Simulation summary

defect pyrochlore AgSbO3 by derived from G0W0 from HSE06 -> G0W0 correction to the HSE06 band gap 0.89 eV